Simulation summary

Compound, Method, Electron barrier from the first layer into the second [eV], Hole barrier from the first layer into the second [eV], Calculated first layer's gap [eV], Calculated second layer's gap [eV]
Al0.1875Ga0.8125P0.125Sb0.875/InP0.125As0.875 heterostructure on InAs(001), HSE06+SOC, -0.893, 0.485, 0.789, 0.382